Simulation summary

When an F atom (in F5W; bonded to W, and to Mo of the surface; one of 2 alike) of the adsorbed product of the step WF6 → WF5* + F* on p(2×1)-O/Mo(110) (0.5 ML, threefold hollow) (surface coverage 0.89 nm⁻²) is calculated with PBEsol ΔSCF on r²SCAN+rVV10 geometries (remark: its lab check passed, but had no case like this; the product may have lower forms), the Fermi-referenced F 1s XPS binding energy calibrated to a single measured peak is 684.46 eV. We ran PBEsol ΔSCF on r²SCAN+rVV10 geometries on an F atom (bonded to C) of intact adsorbed CH2F2 on amorphous Al2O3 with 7.2 OH per nm² (coverage 0.90 per nm²) (remark: its lab check passed, but had no case like this; one small patch, and a learned potential made the glass; the surface is metastable, as it has a lower form) and found that its E_B(F 1s) (adsorbate-free surface E_vac = 0, calibrated to one experimental line) is 693.57 eV. We ran HSE06 ΔSCF on r²SCAN+rVV10 geometries on an F atom (bonded to 2 Hf of the surface) of reacted F2 (split into 2 × F (on Hf)) on clean monoclinic HfO2(-111) surface (surface coverage 0.76 nm⁻²) (remark: its lab check passed, but had no case like this; other products may be lower) and found that its E_B(F 1s) (adsorbate-free surface E_vac = 0, calibrated to one experimental line) is 689.80 eV. When an F atom (bonded to C; F-C 1.35 Å; one of 2 alike) of intact adsorbed hexafluorobutadiene on pristine ruthenium (0001) substrate (surface coverage 0.99 nm⁻²) is calculated with r²SCAN ΔSCF on r²SCAN+rVV10 geometries (remark: its lab check passed, but had no case like this), the Fermi-referenced F 1s XPS binding energy calibrated to a single measured peak is 686.00 eV. When an F atom (bonded to Si of the surface; one of 2 alike) of reacted SF4 (split into F2S (on Si) and 2 × F (on Si)) on Si(100)-(2×1), with one H on each dimer atom (coverage 0.85 per nm²) is calculated with r²SCAN ΔSCF on r²SCAN+rVV10 geometries (remark: its lab check passed, but had no case like this; other products may be lower), the E_B(F 1s) (adsorbate-free surface E_vac = 0, calibrated to one experimental line) is 690.23 eV. We ran RPBE ΔSCF on r²SCAN+rVV10 geometries on an F atom (bonded to Al and 2 Ru of the surface) of reacted SF4 (split into FS (on Ru), F (on Al) and 2 × F (on Al and Ru)) on bare RuAl(110) (coverage 1.00 per nm²) (remark: its lab check passed, but had no case like this; other products may be lower) and found that its Fermi-referenced F 1s XPS binding energy calibrated to a single measured peak is 684.17 eV. We ran HSE06 ΔSCF on r²SCAN+rVV10 geometries on an F atom (bonded to Ta; F-Ta 1.87 Å; one of 4 alike) of intact adsorbed TaF5 on am-SiO2 with a surface OH concentration of 4.1 per nm² (surface coverage 0.69 nm⁻²) (remark: its lab check passed, but had no case like this; one small patch, and a learned potential made the glass; the surface is metastable, as it has a lower form) and found that its E_B(F 1s) (adsorbate-free surface E_vac = 0, calibrated to one experimental line) is 691.49 eV.